DFT results

Task: estimate the GGA-PBE result for a neutral missing strontium atom in hexagonal Li4Sr (P63/mmc, #194) (30-atom simulation cell).
Answer: density of states within about 0.4 eV of the Fermi energy 0.625 states/eV per atom

Q: What does vdW-DF-cx give for a neutral Ru-on-Cu antisite in RuCuAl4 (I422) (24-atom cell)?
A: The density of states within about 0.4 eV of the Fermi energy is 0.488 states/eV per atom.

Q: What does DFT-LDA give for a neutral missing silver atom in tetragonal Ti2AgIn (P4mm, #99) (32-atom simulation cell)?
A: The density of states within about 0.4 eV of the Fermi energy is 0.982 states/eV per atom.

Task: estimate the GGA-PBE result for rock-salt TiN.
Answer: density of states within about 0.4 eV of the Fermi energy 0.398 states/eV per atom

Task: estimate the SCAN result for cubic Si4GeC3 (P-43m, #215) (remark: doubtful).
Answer: density of states within about 0.4 eV of the Fermi energy 0.097 states/eV per atom

Task: estimate the GGA-PBEsol result for tetragonal SrCu2Sb2 (P4/nmm, #129).
Answer: density of states within about 0.4 eV of the Fermi energy 0.281 states/eV per atom

Task: estimate the GGA-PBEsol result for germanium at the aluminum position (next to 8 Al and 4 Cu) in tetragonal Cu2Al3 (I4/mmm, #139) (substitution level 1/15).
Answer: density of states within about 0.4 eV of the Fermi energy 0.324 states/eV per atom

Task: estimate the GGA-PBE result for the (100) face of orthorhombic IrNiGe2 (Pmn21, #31) (d_slab = 7.2 Å).
Answer: density of states within about 0.4 eV of the Fermi energy 0.565 states/eV per atom

Q: What does MS2 give for germanium at the arsenic position (4-fold site) in rhombohedral FeNiAs4 (R-3m, #166) (substitution level 1/16)?
A: The density of states within about 0.4 eV of the Fermi energy is 0.473 states/eV per atom.

Q: What does AM05 give for indium at the tin position (site 2 of 2) in trigonal Ge2Sn (P3m1, #156) (substitution level 1/8)?
A: The density of states within about 0.4 eV of the Fermi energy is 0.139 states/eV per atom.

Task: estimate the r²SCAN+rVV10 result for a substitutional aluminum dopant in β-Sn (I41/amd, #141) (6.25% Al doping).
Answer: density of states within about 0.4 eV of the Fermi energy 0.458 states/eV per atom

Q: What does r²SCAN+SOC give for hexagonal LuPdIn (P-62m, #189)?
A: The density of states within about 0.4 eV of the Fermi energy is 0.528 states/eV per atom.